Computed values

Formula  Symmetry  measured  Functional  Shear modulus [GPa]  Tensile modulus [GPa]
K2TaMo5Te6  Pm  -  DFT-r2SCAN  17  43
AlRuLu₂  Amm2  -  DFT-r2SCAN  32  85
InZn₅Te₆  R3m  -  DFT-r2SCAN  20  53
γ-yttrium pyrosilicate  -  shear modulus = 61 GPa (γ, ceramic), Young's modulus = 155 GPa (γ, ceramic)  DFT-r2SCAN  66  172
GdMg₃BeB₇F₃₂  P1  -  r2SCAN+rVV10  26  63
Bi₂Pb₂Pt  P4bm  -  r2SCAN+rVV10  16  44
TiBaN₂  P2₁/c  -  DFT-r2SCAN  26  69
V₁₅AlMg₈O₃₂  R3̄m  -  r2SCAN+U  72  191
HoNaSe₂  R3̄m  -  r2SCAN+rVV10  31  76
NbRuO₄  I4₁md  -  DFT-r2SCAN  100  265
K5AgPb3I12  Pm  -  DFT-r2SCAN  4  9
AlGaCu  F4̄3m  -  DFT-r2SCAN  52  134
CoCu₄I₅  P1  -  DFT-r2SCAN  13  36
GaCu₃Ca₄  Pmc2₁  -  DFT-r2SCAN  17  44
Zn2Mn3O8  P4332  -  r2SCAN+U  60  161
PdNb₂Se₆  Cmc2₁  -  r2SCAN+rVV10  17  44
Mg(BF4)2  C2/m  -  r2SCAN+rVV10  24  54
Ba₂₃HgSb₈B₈O₂₄  P3m1  -  DFT-r2SCAN  26  65
Nb₂CsO₅  Pnma  -  DFT-r2SCAN  31  80
Ge₃Ir₂Te₃  R3̄  -  r2SCAN+rVV10  71  176
PdCuRbSe₅  P2₁/m  -  DFT-r2SCAN  14  35
GeSbTe2I  R-3m  -  DFT-r2SCAN  12  29
orthorhombic yttrium molybdate  Pbcn  -  DFT-PBEsol  17  44
Zr₂Hf₂RbN₅  R3m  -  DFT-r2SCAN  102  257